First-principles data

When NiCs2TeO6 [P-3m1] is calculated with DFT-HSE06, the formation energy per atom is -1.22 eV per atom.
When MnTaSe3 [P21/m] is calculated with PET-OMat-S (machine-learned potential) (remark: doubtful: it includes the strain energy of another functional's geometry), the formation energy per atom is -0.62 eV per atom.
We ran DFT-r2SCAN on Pb4BeS4Te [I4/m] and found that its formation energy per atom is -0.50 eV per atom.
When NbBi2KSe6 [C2/m] is calculated with DFT-r2SCAN (remark: doubtful: it includes the strain energy of another functional's geometry), the formation energy per atom is -0.64 eV per atom.
We ran OFR2 on GeCSi6 [Cmm2] (remark: doubtful: it includes the strain energy of another functional's geometry) and found that its formation energy per atom is 0.27 eV per atom.
We ran DFT-HSE06 on Al3Rh2Fe [P4/mmm] and found that its formation energy per atom is -0.89 eV per atom.
When Ag12CuIn3 [P4/mmm] is calculated with DFT-PBEsol, the formation energy per atom is -0.03 eV per atom.
We ran vdW-DF-C09 on Lu4PAsSb2 [P2/m] (remark: doubtful: it includes the strain energy of another functional's geometry) and found that its formation energy per atom is -1.28 eV per atom.
When Ti3S4SeTe [P3m1] is calculated with rev-vdW-DF2, the formation energy per atom is -1.28 eV per atom.
We ran PET-OMat-S (machine-learned potential) on Pt2YGe2 [I4/mmm] and found that its formation energy per atom is -0.81 eV per atom.
When Cu3Co2 [R-3m] is calculated with DFT-r2SCAN, the formation energy per atom is 0.04 eV per atom.
We ran DFT-PBEsol on Bi2MnSr3O9 [P-3m1] and found that its formation energy per atom is -1.94 eV per atom.